According to DFT-PBE, Br5LiNa4 (space group I4/mmm) has an electron effective mass m* of 0.33 mₑ. According to DFT (LDA), GeMg2O6Si (space group Cm) has an electron effective mass m* of 0.37 mₑ. At the DFT (r2SCAN) level, Cs2AuCuO2 (space group C2/m) shows an electron effective mass m* of 0.98 mₑ. At the DFT (LDA) level, BrFNa (space group I4/mmm) shows an electron effective mass m* of 0.59 mₑ. According to DFT-PBE, a sheet of Br4CdHg (+3.2% in-plane uniaxial strain perpendicular to the shortest lattice vector, other dimensions fixed) has an electron effective mass m* of 0.48 mₑ. At the r²SCAN+rVV10 level, GeSe4Sn3 (space group Pm) (+1% equibiaxial strain in (001), other strain components zero) shows an electron effective mass m* of 0.30 mₑ. At the DFT (LDA) level, zinc-blende GaN (space group F-43m) shows an electron effective mass m* of 0.15 mₑ. As measured, it has an electron mass of 0.15 m_e (zincblende, band edge). At the DFT-PBE level, S3TeZn4 (space group Cm) shows an electron effective mass m* of 0.15 mₑ.